First-principles data

Within AM05, Ta-site W (site 2 of 2) in Ta3Ti2VC6 in P-1, No. 2 (1-in-6 replacement) is found to have a N(E) within ~0.4 eV of E_F of 0.365 states/eV per atom.
Within rVV10+U, La2PdZnAs2O2 in P-4m2, No. 115 is found to have a N(E) within ~0.4 eV of E_F of 0.396 states/eV per atom.